Simulation summary

DFT (PBEsol) run on Cd8SeS3Te4 [Pm] finished: alloy formation enthalpy from the R3m parent compounds Cd2SeTe and Cd2STe = 0.664 meV atom⁻¹